First-principles data

r2SCAN run on Ca-Mg-Cu compound CaMgCu2 (space group Pnma) finished: ε_2 at 0.5 eV excluding the intraband (Drude) term = 122, ε_2 at 0.75 eV excluding the intraband (Drude) term = 74, ε_2 at 1 eV excluding the intraband (Drude) term = 54, ε_2 at 1.25 eV excluding the intraband (Drude) term = 30, ε_2 at 1.5 eV excluding the intraband (Drude) term = 18, ε_2 at 2 eV excluding the intraband (Drude) term = 8.2
r2SCAN run on CuCaSrGe2Si (space group Fmmm) finished: ε_2 at 3 eV excluding the intraband (Drude) term = 13, ε_2 at 5 eV excluding the intraband (Drude) term = 7.0
r2SCAN run on YAu2Zn4 (space group Cmmm) finished: ε_2 at 0.5 eV excluding the intraband (Drude) term = 85, ε_2 at 0.75 eV excluding the intraband (Drude) term = 48, ε_2 at 1 eV excluding the intraband (Drude) term = 29, ε_2 at 1.25 eV excluding the intraband (Drude) term = 21, ε_2 at 1.5 eV excluding the intraband (Drude) term = 17, ε_2 at 2 eV excluding the intraband (Drude) term = 16
r2SCAN run on YOs2Si2 (yttrium osmium silicide) (space group I4/mmm) finished: ε_2 at 0.5 eV excluding the intraband (Drude) term = 45, ε_2 at 0.75 eV excluding the intraband (Drude) term = 32, ε_2 at 1 eV excluding the intraband (Drude) term = 23, ε_2 at 1.25 eV excluding the intraband (Drude) term = 17, ε_2 at 1.5 eV excluding the intraband (Drude) term = 11, ε_2 at 2 eV excluding the intraband (Drude) term = 7.7
r2SCAN run on Ti3Mo2Au (space group P4/mmm) finished: ε_2 at 3 eV excluding the intraband (Drude) term = 17, ε_2 at 5 eV excluding the intraband (Drude) term = 12
r2SCAN run on Sc6Ni5Ge (scandium nickel germanide) (space group Immm) finished: ε_2 at 0.5 eV excluding the intraband (Drude) term = 62, ε_2 at 0.75 eV excluding the intraband (Drude) term = 29, ε_2 at 1 eV excluding the intraband (Drude) term = 15, ε_2 at 1.25 eV excluding the intraband (Drude) term = 9.2, ε_2 at 1.5 eV excluding the intraband (Drude) term = 6.6, ε_2 at 2 eV excluding the intraband (Drude) term = 7.6
r2SCAN run on Y-Rh-Zn compound Y2RhZn (space group Amm2) finished: ε_2 at 0.5 eV excluding the intraband (Drude) term = 76, ε_2 at 0.75 eV excluding the intraband (Drude) term = 62, ε_2 at 1 eV excluding the intraband (Drude) term = 50, ε_2 at 1.25 eV excluding the intraband (Drude) term = 36, ε_2 at 1.5 eV excluding the intraband (Drude) term = 20, ε_2 at 2 eV excluding the intraband (Drude) term = 16
r2SCAN run on ErCoC2 (erbium cobalt carbide) (space group Amm2) finished: ε_2 at 0.5 eV excluding the intraband (Drude) term = 15, ε_2 at 0.75 eV excluding the intraband (Drude) term = 22, ε_2 at 1 eV excluding the intraband (Drude) term = 13, ε_2 at 1.25 eV excluding the intraband (Drude) term = 14, ε_2 at 1.5 eV excluding the intraband (Drude) term = 12, ε_2 at 2 eV excluding the intraband (Drude) term = 13
r2SCAN run on Ni2NbSb (space group P63/mmc) finished: ε_2 at 3 eV excluding the intraband (Drude) term = 24, ε_2 at 5 eV excluding the intraband (Drude) term = 8.2
r2SCAN run on Zn-Ga-Al compound Zn2GaAl8 (space group C2/m) finished: ε_2 at 3 eV excluding the intraband (Drude) term = 7.5, ε_2 at 5 eV excluding the intraband (Drude) term = 1.3
r2SCAN run on Y3CBi (space group Pm-3m) finished: ε_2 at 0.5 eV excluding the intraband (Drude) term = 14, ε_2 at 0.75 eV excluding the intraband (Drude) term = 14, ε_2 at 1 eV excluding the intraband (Drude) term = 17, ε_2 at 1.25 eV excluding the intraband (Drude) term = 21, ε_2 at 1.5 eV excluding the intraband (Drude) term = 14, ε_2 at 2 eV excluding the intraband (Drude) term = 6.4
r2SCAN run on Ni2Te3 (space group R-3c) finished: ε_2 at 0.5 eV excluding the intraband (Drude) term = 91, ε_2 at 0.75 eV excluding the intraband (Drude) term = 45, ε_2 at 1 eV excluding the intraband (Drude) term = 31, ε_2 at 1.25 eV excluding the intraband (Drude) term = 29, ε_2 at 1.5 eV excluding the intraband (Drude) term = 25, ε_2 at 2 eV excluding the intraband (Drude) term = 19
r2SCAN run on Ba2MgAg6Al (space group R-3m) finished: ε_2 at 3 eV excluding the intraband (Drude) term = 5.5, ε_2 at 5 eV excluding the intraband (Drude) term = 3.9
r2SCAN run on LaPt2Al4Si (space group P4/nmm) finished: ε_2 at 3 eV excluding the intraband (Drude) term = 11, ε_2 at 5 eV excluding the intraband (Drude) term = 8.0
r2SCAN run on Nb-W-Rh compound Nb5W4Rh (space group P4/mmm) finished: ε_2 at 0.5 eV excluding the intraband (Drude) term = 131, ε_2 at 0.75 eV excluding the intraband (Drude) term = 84, ε_2 at 1 eV excluding the intraband (Drude) term = 60, ε_2 at 1.25 eV excluding the intraband (Drude) term = 50, ε_2 at 1.5 eV excluding the intraband (Drude) term = 38, ε_2 at 2 eV excluding the intraband (Drude) term = 23
r2SCAN run on Ta-W-Mo compound Ta4W5Mo4 (space group C2/m) finished: ε_2 at 3 eV excluding the intraband (Drude) term = 20, ε_2 at 5 eV excluding the intraband (Drude) term = 20
r2SCAN run on Ca2MgNi3Ge4 (calcium magnesium nickel germanide) (space group P-4m2) finished: ε_2 at 3 eV excluding the intraband (Drude) term = 7.4, ε_2 at 5 eV excluding the intraband (Drude) term = 7.0
r2SCAN run on Ta-W-Mn compound Ta5WMn4 (space group P4/mmm) finished: ε_2 at 0.5 eV excluding the intraband (Drude) term = 22, ε_2 at 0.75 eV excluding the intraband (Drude) term = 25, ε_2 at 1 eV excluding the intraband (Drude) term = 27, ε_2 at 1.25 eV excluding the intraband (Drude) term = 26, ε_2 at 1.5 eV excluding the intraband (Drude) term = 28, ε_2 at 2 eV excluding the intraband (Drude) term = 34
r2SCAN run on LaNiAgP2 (lanthanum nickel silver phosphide) (space group P4/nmm) finished: ε_2 at 0.5 eV excluding the intraband (Drude) term = 38, ε_2 at 0.75 eV excluding the intraband (Drude) term = 23, ε_2 at 1 eV excluding the intraband (Drude) term = 18, ε_2 at 1.25 eV excluding the intraband (Drude) term = 18, ε_2 at 1.5 eV excluding the intraband (Drude) term = 15, ε_2 at 2 eV excluding the intraband (Drude) term = 13
r2SCAN run on Ca2Ni6As5 (space group I4/mmm) finished: ε_2 at 0.5 eV excluding the intraband (Drude) term = 59, ε_2 at 0.75 eV excluding the intraband (Drude) term = 32, ε_2 at 1 eV excluding the intraband (Drude) term = 24, ε_2 at 1.25 eV excluding the intraband (Drude) term = 19, ε_2 at 1.5 eV excluding the intraband (Drude) term = 18, ε_2 at 2 eV excluding the intraband (Drude) term = 12
r2SCAN run on Sc3Ga5 (space group Cmcm) finished: ε_2 at 3 eV excluding the intraband (Drude) term = 13, ε_2 at 5 eV excluding the intraband (Drude) term = 12
r2SCAN run on La-Ru-Zn compound LaRuZn11 (space group C2/m) finished: ε_2 at 0.5 eV excluding the intraband (Drude) term = 93, ε_2 at 0.75 eV excluding the intraband (Drude) term = 64, ε_2 at 1 eV excluding the intraband (Drude) term = 51, ε_2 at 1.25 eV excluding the intraband (Drude) term = 37, ε_2 at 1.5 eV excluding the intraband (Drude) term = 28, ε_2 at 2 eV excluding the intraband (Drude) term = 23
r2SCAN run on Nb-Rh-Cu compound NbRhCu (space group I4mm) finished: ε_2 at 3 eV excluding the intraband (Drude) term = 21, ε_2 at 5 eV excluding the intraband (Drude) term = 12
r2SCAN run on Hf2Au (space group I4/mmm) finished: ε_2 at 0.5 eV excluding the intraband (Drude) term = 33, ε_2 at 0.75 eV excluding the intraband (Drude) term = 39, ε_2 at 1 eV excluding the intraband (Drude) term = 35, ε_2 at 1.25 eV excluding the intraband (Drude) term = 25, ε_2 at 1.5 eV excluding the intraband (Drude) term = 24, ε_2 at 2 eV excluding the intraband (Drude) term = 20
r2SCAN run on Th5AsS4 (space group Immm) finished: ε_2 at 3 eV excluding the intraband (Drude) term = 2.5, ε_2 at 5 eV excluding the intraband (Drude) term = 5.0
r2SCAN run on Mn-Pt-Au compound MnPtAu2 (space group P4/mmm) finished: ε_2 at 0.5 eV excluding the intraband (Drude) term = 29, ε_2 at 0.75 eV excluding the intraband (Drude) term = 45, ε_2 at 1 eV excluding the intraband (Drude) term = 45, ε_2 at 1.25 eV excluding the intraband (Drude) term = 43, ε_2 at 1.5 eV excluding the intraband (Drude) term = 41, ε_2 at 2 eV excluding the intraband (Drude) term = 26
r²SCAN+rVV10 run on Sr2AuAs2 (space group C2/m) finished: ε_2 at 0.5 eV excluding the intraband (Drude) term = 3.6, ε_2 at 0.75 eV excluding the intraband (Drude) term = 2.8, ε_2 at 1 eV excluding the intraband (Drude) term = 3.1, ε_2 at 1.25 eV excluding the intraband (Drude) term = 4.7, ε_2 at 1.5 eV excluding the intraband (Drude) term = 9.7, ε_2 at 2 eV excluding the intraband (Drude) term = 11
r2SCAN run on Ag2Au6Ge (silver gold germanide) (space group Cmmm) finished: ε_2 at 0.5 eV excluding the intraband (Drude) term = 100, ε_2 at 0.75 eV excluding the intraband (Drude) term = 66, ε_2 at 1 eV excluding the intraband (Drude) term = 50, ε_2 at 1.25 eV excluding the intraband (Drude) term = 32, ε_2 at 1.5 eV excluding the intraband (Drude) term = 22, ε_2 at 2 eV excluding the intraband (Drude) term = 8.4
r2SCAN run on Ca-Cu-In compound CaCu2In9 (space group I4_1/amd) finished: ε_2 at 0.5 eV excluding the intraband (Drude) term = 161, ε_2 at 0.75 eV excluding the intraband (Drude) term = 116, ε_2 at 1 eV excluding the intraband (Drude) term = 91, ε_2 at 1.25 eV excluding the intraband (Drude) term = 67, ε_2 at 1.5 eV excluding the intraband (Drude) term = 47, ε_2 at 2 eV excluding the intraband (Drude) term = 25
r2SCAN run on V2CuAl (space group I4/mmm) finished: ε_2 at 0.5 eV excluding the intraband (Drude) term = 41, ε_2 at 0.75 eV excluding the intraband (Drude) term = 24, ε_2 at 1 eV excluding the intraband (Drude) term = 19, ε_2 at 1.25 eV excluding the intraband (Drude) term = 19, ε_2 at 1.5 eV excluding the intraband (Drude) term = 15, ε_2 at 2 eV excluding the intraband (Drude) term = 26
r2SCAN run on Au-In-Ga compound Au4In3Ga4 (space group Immm) finished: ε_2 at 0.5 eV excluding the intraband (Drude) term = 111, ε_2 at 0.75 eV excluding the intraband (Drude) term = 99, ε_2 at 1 eV excluding the intraband (Drude) term = 76, ε_2 at 1.25 eV excluding the intraband (Drude) term = 55, ε_2 at 1.5 eV excluding the intraband (Drude) term = 39, ε_2 at 2 eV excluding the intraband (Drude) term = 23
r2SCAN run on full-Heusler SnHfNi2 (space group Fm-3m) finished: ε_2 at 0.5 eV excluding the intraband (Drude) term = 17, ε_2 at 0.75 eV excluding the intraband (Drude) term = 18, ε_2 at 1 eV excluding the intraband (Drude) term = 24, ε_2 at 1.25 eV excluding the intraband (Drude) term = 19, ε_2 at 1.5 eV excluding the intraband (Drude) term = 15, ε_2 at 2 eV excluding the intraband (Drude) term = 13